{"formula": "α-cristobalite SiO2(101) with single silanols (one OH per surface Si) at 4.9 per nm²", "case": "reaction O-Co(C5H5)* + H2O → O-Co(OH)* + CpH (co-reactant's ligand exchange; following O-H* + CoCp2 → O-Co(C5H5)* + CpH; the grafted Co is bonded to one O and one OH of the surface), 1.63 nm² cell", "xc": "transition-state theory on HSE06-D3(BJ)//r2SCAN+rVV10", "remark": "r2SCAN+rVV10 missed its lab check on barriers; a spin crossing wasn't calculated; its electronic state is in doubt; the products lie above the transition state; the reference surface isn't in its lowest form; the reference surface relaxed to a lower form", "log10 of the surface reaction rate constant in s⁻¹, starting from the adsorbed state, at 100 °C": 3.8, "log10 of the surface reaction rate constant in s⁻¹, starting from the adsorbed state, at 200 °C": 5.8, "log10 of the surface reaction rate constant in s⁻¹, starting from the adsorbed state, at 300 °C": 7.1, "log10 of the surface reaction rate constant in s⁻¹, starting from the adsorbed state, at 400 °C": 8.0}
{"formula": "hydrogen-terminated Si(001)-2×1 surface", "case": "reaction H* + H* → H2(g) (recombinative desorption; both atoms leave one Si atom) with both atoms from the first of two neighbouring top atoms that aren't dimerised (SiH-H and SiH-H), 2.36 nm² cell", "xc": "transition-state theory on HSE06-D3(BJ)//r2SCAN+rVV10", "remark": "r2SCAN+rVV10 missed its lab check on barriers", "log10[k(400 °C)/s⁻¹]": -0.7, "log10[k(600 °C)/s⁻¹]": 2.6, "log10[k(800 °C)/s⁻¹]": 4.7, "log10[k(1000 °C)/s⁻¹]": 6.1}
{"formula": "otherwise H-covered Ge(001)-2×1 under +1.5% in-plane strain", "case": "reaction Cl* + H* → HCl(g) (recombinative desorption; both atoms leave one Ge atom) with both atoms from the first of two neighbouring top atoms that aren't dimerised (GeH-Cl and GeH-H), 2.64 nm² cell", "xc": "transition-state theory on ωB97M-V//r2SCAN+rVV10 with a CCSD(T) cluster correction", "remark": "r2SCAN+rVV10 missed its lab check on barriers", "log10[k(300 °C)/s⁻¹]": -5.0, "log10[k(400 °C)/s⁻¹]": -2.2, "log10[k(500 °C)/s⁻¹]": -0.1}
{"formula": "H-terminated Si(001)-(2×1) except at the reaction site", "case": "reaction Si2H6(g) → SiH3* + SiH3* (dissociative adsorption; SiH3 goes to the Si atom and SiH3 to the Sn atom) at the two atoms of one dimer (bare Si and bare Sn), 2.36 nm² cell", "xc": "transition-state theory on r2SCAN+rVV10", "remark": "this method missed its lab check on barriers; one fragment hasn't reached its own site", "log10 of the surface reaction rate constant in s⁻¹, starting from the adsorbed state, at 800 °C": 9.9, "log10 of the surface reaction rate constant in s⁻¹, starting from the adsorbed state, at 1000 °C": 10.3}
{"formula": "amorphous InGaZnO4 with 6.9 OH/nm²", "case": "reaction O-H* + AlMe3 → O-AlMe2* + CH4 (first ligand exchange), 1.16 nm² cell", "xc": "transition-state theory on r2SCAN+rVV10", "remark": "this method missed its lab check on barriers; one patch of a glass that a learned potential made", "log10 of the surface reaction rate constant in s⁻¹, starting from the adsorbed state, at 100 °C": 7.6, "log10 of the surface reaction rate constant in s⁻¹, starting from the adsorbed state, at 200 °C": 8.6, "log10 of the surface reaction rate constant in s⁻¹, starting from the adsorbed state, at 300 °C": 9.3, "log10 of the surface reaction rate constant in s⁻¹, starting from the adsorbed state, at 400 °C": 9.8}
{"formula": "Mo(110) at a terrace loading of 0.9 F/nm²", "case": "etch step *MoOF2 + *F → MoOF3(g) (the Mo is an adatom, and takes F from the terrace), 1.12 nm² cell", "xc": "transition-state theory on RPBE//r2SCAN+rVV10", "remark": "not checked against measurements; the products lie above the transition state", "lg(k/s⁻¹) for passage over the barrier at 25 °C": 5.1, "lg(k/s⁻¹) for passage over the barrier at 250 °C": 8.3, "lg(k/s⁻¹) for passage over the barrier at 600 °C": 9.9}
{"formula": "otherwise hydrogen-terminated Si(110) surface", "case": "reaction GeCl2(g) → GeCl2* (addition to dangling bonds; the Ge atom bridges the two sites) at two bonded surface atoms (bare Ge and bare Ge), 1.25 nm² cell", "xc": "transition-state theory on rev-vdW-DF2//r2SCAN+rVV10", "remark": "r2SCAN+rVV10 missed its lab check on barriers; a barrierless path may exist", "log10 of the surface reaction rate constant in s⁻¹, starting from the adsorbed state, at 800 °C": 11.3, "log10 of the surface reaction rate constant in s⁻¹, starting from the adsorbed state, at 1000 °C": 11.5}
{"formula": "β-ZrF4(-111) surface", "case": "ligand transfer F* + Hacac → acac* + HF, which hands acac to a top Zr atom (originally bonded to 6 F), 1.80 nm² cell", "xc": "transition-state theory on rev-vdW-DF2//r2SCAN+rVV10", "remark": "r2SCAN+rVV10 missed its lab check on barriers; a higher saddle may lie on the way; the barrier may be largely the molecule's release from another site; the products lie above the transition state", "log10 of the surface reaction rate constant in s⁻¹ at 150 °C, from the adsorbed state": 1.6, "log10 of the surface reaction rate constant in s⁻¹ at 250 °C, from the adsorbed state": 3.6, "log10 of the surface reaction rate constant in s⁻¹ at 350 °C, from the adsorbed state": 5.0}
{"formula": "clean Ru(0001)", "case": "reaction NMe2* + H* → HNMe2 (ligand's removal by adsorbed hydrogen; following HNMe2 → NMe2* + H*), 1.01 nm² cell", "xc": "transition-state theory on r2SCAN+rVV10", "remark": "not checked against measurements; the products lie above the transition state", "log10[k(100 °C)/s⁻¹]": -5.7, "log10[k(200 °C)/s⁻¹]": -1.5, "log10[k(300 °C)/s⁻¹]": 1.2, "log10[k(400 °C)/s⁻¹]": 3.2}
{"formula": "hydroxylated (-111) surface of monoclinic HfO2, bearing 2.3 terminal and 2.3 bridging OH groups per square nanometre", "case": "reaction OH* + EtSH → SEt* + H2O (surface group's replacement), 1.31 nm² cell", "xc": "transition-state theory on r2SCAN+rVV10", "remark": "not checked against measurements; the barrier may be largely the molecule's release from another site; the products lie above the transition state", "log10 of the surface reaction rate constant in s⁻¹, starting from the adsorbed state, at 100 °C": 9.6, "log10 of the surface reaction rate constant in s⁻¹, starting from the adsorbed state, at 200 °C": 10.3, "log10 of the surface reaction rate constant in s⁻¹, starting from the adsorbed state, at 300 °C": 10.8, "log10 of the surface reaction rate constant in s⁻¹, starting from the adsorbed state, at 400 °C": 11.2}
{"formula": "clean Si(001)-2×1, with one P atom just under the site", "case": "reaction AsH3(g) → AsH2* + H* (dissociative adsorption) at the two atoms of one dimer (bare Si and bare Si), 2.36 nm² cell", "xc": "transition-state theory on HSE06-D3(BJ)//r2SCAN+rVV10", "remark": "r2SCAN+rVV10 missed its lab check on barriers; a lower path may exist; its electronic state is in doubt; the adsorbed state is at another site", "log10 of the surface reaction rate constant in s⁻¹, starting from the adsorbed state, at 400 °C": 8.3, "log10 of the surface reaction rate constant in s⁻¹, starting from the adsorbed state, at 600 °C": 9.2, "log10 of the surface reaction rate constant in s⁻¹, starting from the adsorbed state, at 800 °C": 9.8, "log10 of the surface reaction rate constant in s⁻¹, starting from the adsorbed state, at 1000 °C": 10.2}
{"formula": "fluorinated α-Al2O3(0001), with 10.2 F per nm²", "case": "ligand transfer F* + TiCl4 → Cl* + TiFCl3, which hands Cl to a top Al atom (originally bonded to 2 O and 2 F), 1.37 nm² cell", "xc": "transition-state theory on rev-vdW-DF2//r2SCAN+rVV10", "remark": "r2SCAN+rVV10 missed its lab check on barriers; a higher saddle may lie on the way; a lower path may exist; the products lie above the transition state; the starting site has a lower form", "log10 of the surface reaction rate constant in s⁻¹ at 150 °C, from the adsorbed state": 11.8, "log10 of the surface reaction rate constant in s⁻¹ at 250 °C, from the adsorbed state": 11.9, "log10 of the surface reaction rate constant in s⁻¹ at 350 °C, from the adsorbed state": 12.1}
{"formula": "(0001) surface of β-Si3N4 covered by 6.0 NH2 and 6.0 NH per nm²", "case": "reaction N-TaCl4* + NH3 → N-TaCl3(NH2)* + HCl (co-reactant's ligand exchange; following N-H* + TaCl5 → N-TaCl4* + HCl; the grafted Ta is bonded to one N of the surface; one surface proton has also moved), 1.50 nm² cell", "xc": "transition-state theory on rev-vdW-DF2//r2SCAN+rVV10", "remark": "r2SCAN+rVV10 missed its lab check on barriers; the products lie above the transition state; the saddle may be that of another motion", "log10 of the surface reaction rate constant in s⁻¹, starting from the adsorbed state, at 300 °C": 2.5, "log10 of the surface reaction rate constant in s⁻¹, starting from the adsorbed state, at 400 °C": 3.8}
{"formula": "GaN(10-10) with Ga-NH2 and N-H surface groups, one on each top Ga and N atom", "case": "reaction N-H* + SiMe3(NMe2) → N-SiMe3* + HNMe2 (first ligand exchange), 0.99 nm² cell", "xc": "transition-state theory on r2SCAN+rVV10", "remark": "this method missed its lab check on barriers", "log10 of the surface reaction rate constant in s⁻¹, starting from the adsorbed state, at 100 °C": -10.1, "log10 of the surface reaction rate constant in s⁻¹, starting from the adsorbed state, at 200 °C": -5.3, "log10 of the surface reaction rate constant in s⁻¹, starting from the adsorbed state, at 300 °C": -2.2, "log10 of the surface reaction rate constant in s⁻¹, starting from the adsorbed state, at 400 °C": 0.1}
{"formula": "(10-10) surface of fluorinated wurtzite-type ZnO, 11.9 F atoms/nm²", "case": "ligand transfer F* + B(CH3)3 → CH3* + BF(CH3)2, which hands CH3 to a top Zn atom (originally bonded to 4 F and 1 O), 1.34 nm² cell", "xc": "transition-state theory on HSE06-D3(BJ)//r2SCAN+rVV10", "remark": "r2SCAN+rVV10 missed its lab check on barriers; the surface is metastable, as it has a lower form", "log10 of the surface reaction rate constant in s⁻¹ at 150 °C, from the adsorbed state": 5.5, "log10 of the surface reaction rate constant in s⁻¹ at 250 °C, from the adsorbed state": 7.0, "log10 of the surface reaction rate constant in s⁻¹ at 350 °C, from the adsorbed state": 7.9}
{"formula": "otherwise hydrogen-terminated Ge(110) surface", "case": "reaction Br* + H* → HBr(g) (recombinative desorption) at two bonded surface atoms (Ge-Br and Sn-H), 1.36 nm² cell", "xc": "transition-state theory on HSE06-D3(BJ)//r2SCAN+rVV10", "remark": "r2SCAN+rVV10 missed its lab check on barriers; the products lie above the transition state", "log10[k(300 °C)/s⁻¹]": -2.1, "log10[k(400 °C)/s⁻¹]": 0.2, "log10[k(500 °C)/s⁻¹]": 1.8}